According to r²SCAN, the (11-20) surface of Ru2Co (P-6m2) (5.3 Å film) (remark: doubtful) has a N(E) within ~0.2 eV of E$_{F}$ of 1.026 states/eV per atom, a spin polarization around the Fermi energy of -10.00 % and a highest spin moment of any atom of 2.150 Bohr magnetons.
At the HSE06+D3(BJ) level, a two-dimensional structure of NbMo$_{3}$S$_{4}$Se$_{4}$ (No. 8) (1 layer) shows a N(E) within ~0.2 eV of E$_{F}$ of 0.199 states/eV per atom.
At the PBEsol level, a slab model of the (001) surface of Ni$_{5}$SnAs$_{2}$ (about 11 Å thick (on the ordered crystal's own axes), with Sb for the outermost As) shows a N(E) within ~0.2 eV of E$_{F}$ of 0.662 states/eV per atom.
According to HSE06, the (100) face of Mg$_{4}$Rh$_{3}$Cu (No. 139) (4.4 Å film) has a N(E) within ~0.2 eV of E$_{F}$ of 0.348 states/eV per atom.
According to r²SCAN, the (110) face of Sc$_{2}$PtSn (No. 123) (4.6 Å film) has a N(E) within ~0.2 eV of E$_{F}$ of 0.760 states/eV per atom.
At the PBEsol level, the (100) surface of BaPd2P4 (I4/mmm) (3.4 Å film) (remark: doubtful) shows a N(E) within ~0.2 eV of E$_{F}$ of 0.314 states/eV per atom.
According to r²SCAN, the (110) face of Y$_{4}$Au$_{5}$In (No. 123) (5.0 Å film) has a N(E) within ~0.2 eV of E$_{F}$ of 0.758 states/eV per atom.
At the HSE06 level, a (110) film of Ru4RhAl5 (about 9 Å thick ({310} on the underlying cubic axes)) shows a N(E) within ~0.2 eV of E$_{F}$ of 0.477 states/eV per atom.
At the r2SCAN+rVV10 level, the (10$\bar{1}$0) face of TiCu$_{3}$Al$_{2}$ (No. 194) (7.1 Å film) shows a N(E) within ~0.2 eV of E$_{F}$ of 0.626 states/eV per atom.
According to r2SCAN+D3(BJ), the (100) face of Ir$_{3}$Zn (No. 139) (7.6 Å film) has a N(E) within ~0.2 eV of E$_{F}$ of 0.896 states/eV per atom.
At the PBEsol level, the (111) face of Ti$_{2}$Co$_{6}$B (No. 225) (8.4 Å film) shows a N(E) within ~0.2 eV of E$_{F}$ of 1.037 states/eV per atom, a spin polarization around the Fermi energy of -45.93 % and a highest spin moment of any atom of 0.734 Bohr magnetons.
According to HSE06, a slab model of the (11$\bar{2}$0) surface of NbPtCu (about 9 Å thick, with Li for the outermost Cu) has a N(E) within ~0.2 eV of E$_{F}$ of 0.725 states/eV per atom.
According to HSE06, the (110) face of AuBi (No. 225) (18.6 Å film) has a N(E) within ~0.2 eV of E$_{F}$ of 0.421 states/eV per atom.
At the HSE06 level, Ti3Ru (P4/mmm) shows a N(E) within ~0.2 eV of E$_{F}$ of 0.832 states/eV per atom and an average Fermi velocity of 3.586 10⁵ m/s.
At the r²SCAN level, the (100) face of LaZn$_{5}$Ga$_{2}$ (No. 71) (10.1 Å film) (remark: doubtful) shows a N(E) within ~0.2 eV of E$_{F}$ of 0.401 states/eV per atom.
According to HSE06, the (100) face of Au$_{4}$Ag$_{7}$Sb (No. 12) (13.0 Å film) has a N(E) within ~0.2 eV of E$_{F}$ of 0.223 states/eV per atom.
According to PBEsol, the (110) face of D03 Mn$_{3}$Si (7.9 Å film) has a N(E) within ~0.2 eV of E$_{F}$ of 1.116 states/eV per atom, a spin polarization around the Fermi energy of 14.62 % and a highest spin moment of any atom of 1.866 Bohr magnetons.
At the r2SCAN+SOC level, the (110) face of MgTi$_{4}$Rh$_{5}$ (No. 123) (6.6 Å film) (remark: doubtful) shows a N(E) within ~0.2 eV of E$_{F}$ of 0.500 states/eV per atom.
According to vdW-DF2, the (110) face of Ni$_{4}$Zn (No. 87) (3.9 Å film) has a N(E) within ~0.2 eV of E$_{F}$ of 1.487 states/eV per atom, a spin polarization around the Fermi energy of -67.43 % and a highest spin moment of any atom of 0.565 Bohr magnetons.
According to rVV10, a two-dimensional structure of GeSeTe (No. 11) (2 layers) has a N(E) within ~0.2 eV of E$_{F}$ of 0.047 states/eV per atom.
According to LDA, the (111) face of CmPd$_{3}$ (No. 221) (7.1 Å film) (remark: not the ground state) has a N(E) within ~0.2 eV of E$_{F}$ of 0.419 states/eV per atom, a spin polarization around the Fermi energy of 5.83 % and a highest spin moment of any atom of 6.617 Bohr magnetons.
At the HSE06 level, a slab model of the (100) surface of HfPt$_{2}$Cu (about 8 Å thick ({110} on the underlying tetragonal axes), with Li for the outermost Cu) shows a N(E) within ~0.2 eV of E$_{F}$ of 0.608 states/eV per atom.
According to PBEsol, the (110) surface of HfZr2TiN4 (P4mm) (11.2 Å film) has a N(E) within ~0.2 eV of E$_{F}$ of 0.388 states/eV per atom.
At the PBEsol level, a slab model of the (110) surface of Mg$_{8}$La (about 14 Å thick ({100} on the underlying cubic axes), with Cd for the outermost Mg) shows a N(E) within ~0.2 eV of E$_{F}$ of 0.532 states/eV per atom.
At the HSEsol level, the (111) face of AuCu3-type UIr$_{3}$ (9.2 Å film) shows a N(E) within ~0.2 eV of E$_{F}$ of 0.723 states/eV per atom.
According to r2SCAN-L, a (010) film of Ca2Ga3Al (about 9 Å thick (on the ordered crystal's own axes)) has a N(E) within ~0.2 eV of E$_{F}$ of 0.528 states/eV per atom.
At the r2SCAN+rVV10 level, Ir$_{4}$Ni$_{5}$ (No. 139) shows a N(E) within ~0.2 eV of E$_{F}$ of 1.433 states/eV per atom.
According to WC, the (101) face of Ba$_{2}$La$_{4}$Sb$_{3}$O$_{2}$ (No. 139) (14.5 Å film) has a N(E) within ~0.2 eV of E$_{F}$ of 0.580 states/eV per atom.
At the HSE06 level, the (010) face of SrAu$_{2}$Sn$_{2}$ (No. 11) (6.9 Å film) shows a N(E) within ~0.2 eV of E$_{F}$ of 0.448 states/eV per atom.
According to PBEsol, the (111) face of NiCd$_{3}$ (No. 221) (9.5 Å film) (remark: doubtful) has a N(E) within ~0.2 eV of E$_{F}$ of 0.591 states/eV per atom.
According to optB88-vdW, Ca2Cu2Ga (C2/c) has a N(E) within ~0.2 eV of E$_{F}$ of 0.586 states/eV per atom.
At the BLYP level, the (100) surface of WMo2Al8 (C2/m) (4.5 Å film) shows a N(E) within ~0.2 eV of E$_{F}$ of 0.603 states/eV per atom.